Simulation summary

Task: estimate the r²SCAN and r²SCAN+rVV10 result for Ag3VTe4 (P-43m).
Answer: static dielectric constant 9

Q: What does DFT-r2SCAN give for monoclinic Ca3Cl2O4Si (P2_1/c, monoclinic)?
A: The highest polar longitudinal frequency is 1012 cm-1.

Task: estimate the r²SCAN+rVV10 result for tetragonal In2SnTe (I-42d, tetragonal) (at a temperature of 600 K).
Answer: frequency below which heat is carried (50%) 23 cm-1 and frequency below which heat is carried (90%) 66 cm-1

Task: estimate the r²SCAN+U result for Ba3CoRu2O9 (P-3m1).
Answer: rms displacement along one axis at 298 K (Ba) 0.073 Å, rms displacement along one axis at 298 K (Co) 0.069 Å, rms displacement along one axis at 298 K (Ru) 0.053 Å and rms displacement along one axis at 298 K (O) 0.081 Å

Q: What does DFT-r2SCAN give for zinc-blende CdS?
A: The largest longitudinal e is 0.34 C/m², the largest longitudinal d is 6.6 pC/N, the largest shear d is 11.4 pC/N, the size of hydrostatic d is 0.0 pC/N, the largest longitudinal g is 78.7 mV m/N and the largest thickness coupling k2 is 1.5 %.

Task: estimate the DFT-r2SCAN result for MnCN2 (R-3m).
Answer: mean phonon frequency (Mn) 175 cm-1, mean phonon frequency (C) 847 cm-1 and mean phonon frequency (N) 563 cm-1

Task: estimate the PBEsol + SOC result for cubic Laves phase Ir2Y.
Answer: plasma energy 2.0 eV, root mean square Fermi speed 0.16 ×10⁶ m/s, coupling weighted logarithmic mean phonon energy 12 meV, coupling weighted root mean square phonon energy 14 meV, lambda times mean square phonon energy 140 meV² and phonon energy below which half of lambda lies 11 meV

Q: What does DFT-HSE06 give for LiCa3RuO6 (R-3c)?
A: The electronic permittivity is 4.41, the refractive index is 2.10, the birefringence is 0.015, the reflectance below the gap is 0.126 and the electronic polarisability is 16.7 Å³ per formula unit.

Q: What does r²SCAN + SOC give for electrons in hexagonal O3Pr2?
A: The Seebeck coefficient at 300 K (doping 1e+18 per cm³) is -523 μV/K, the Seebeck coefficient at 300 K (doping 1e+19 per cm³) is -327 μV/K, the Seebeck coefficient at 300 K (doping 1e+20 per cm³) is -147 μV/K and the Seebeck coefficient at 300 K (doping 1e+21 per cm³) is -47 μV/K.

Q: What does r²SCAN+U and HSE06 give for orthorhombic Mn2NiO4 (Imma, orthorhombic)?
A: The static dielectric constant is 12.

Q: What does r²SCAN + SOC give for electrons in rhombohedral F6SnZn (R-3, rhombohedral)?
A: The highest power factor over relaxation time (300 K) is 3.1 ×10¹⁰ W/(m K² s), the highest power factor over relaxation time (600 K) is 8.6 ×10¹⁰ W/(m K² s) and the highest power factor over relaxation time (900 K) is 15 ×10¹⁰ W/(m K² s).

Task: estimate the DFT-r2SCAN result for rhombohedral In2NTi2 (R-3m, rhombohedral).
Answer: plasma energy 3.8 eV, root mean square Fermi speed 0.40 ×10⁶ m/s, coupling weighted logarithmic mean phonon energy 23 meV, coupling weighted root mean square phonon energy 30 meV, lambda times mean square phonon energy 510 meV² and phonon energy below which half of lambda lies 27 meV

Task: estimate the DFT-r2SCAN result for Pd5ZnP (P4/mmm).
Answer: percent change of axes for 1 percent of volume (a) 0.31 and percent change of axes for 1 percent of volume (c) 0.37

Q: What does r²SCAN + SOC give for electrons in β-Li3O4Ta (C2/c, monoclinic)?
A: The highest power factor over relaxation time (300 K) is 9.8 ×10¹⁰ W/(m K² s), the highest power factor over relaxation time (600 K) is 16 ×10¹⁰ W/(m K² s) and the highest power factor over relaxation time (900 K) is 18 ×10¹⁰ W/(m K² s).

Q: What does DFT-r2SCAN give for Ta3S2 (Aem2) (at 600 K)?
A: The frequency below which heat is carried (50%) is 55 cm-1 and the frequency below which heat is carried (90%) is 136 cm-1.

Task: estimate the r²SCAN+rVV10 result for orthorhombic Ba4SeTe3 (Pmmm, orthorhombic) (at a temperature of 600 K).
Answer: median free path (heat carriers) 13 nm, median speed (heat carriers) 1.6 km/s and median lifetime (heat carriers) 6.8 ps